Computed values

Al-terminated θ-CuAl2(110) / 7 atomic planes of Ti-terminated rock-salt TiN(111) / Al-terminated θ-CuAl2(110) junction, bottom layer first, near-coincidence cell with 7, 19 and 7 surface unit cells, strain no more than 1.8%, twist angles between neighbouring crystals' close-packed directions θ1 = 10°, θ2 = 10° by RPBE (remark: the same calculation in r2SCAN missed its lab check; an idealized interface; a lead's crystal is distorted beside the interface) => work of adhesion (between the lower CuAl2 and the TiN) 2.64 J/m²